Computed values

MnCoB<sub>2</sub> (Pmn2<sub>1</sub>, orthorhombic); r²SCAN; Mn 3d partial density of states at the Fermi level per eV per Mn atom 0.37; Co 3d partial density of states at the Fermi level per eV per Co atom 0.58; B 2p partial density of states at the Fermi level per eV per B atom 0.064